Calculated properties

Formula  Space group  Functional  Compression modulus [GPa]
YNi3B  Pm-3m  r²SCAN  161